LiGaSe2 (I-42d) by DFT (PBEsol) → hole effective mass (harmonic mean over directions) 0.413 mₑ, Hill shear modulus 16.99 GPa, VRH Young's modulus 44.47 GPa, elastic tensor component C11 54.18 GPa, elastic tensor component C12 25.63 GPa
Ca2AsH (P-6m2, No. 187), at 6 GPa by DFT (PBEsol) → hole effective mass (harmonic mean over directions) 0.990 mₑ
SnSi5 (P21/m), +1% biaxial strain in the (001) plane by DFT (PBEsol) (remark: doubtful: the gap is so narrow that the bands may be inverted) → hole effective mass (harmonic mean over directions) 0.234 mₑ
ordered Hf0.75Zr0.25O2 (P-4m2, No. 115), +2.4% biaxial strain in the (001) plane, other dimensions held by DFT (PBE) (remark: doubtful) → hole effective mass (harmonic mean over directions) 1.422 mₑ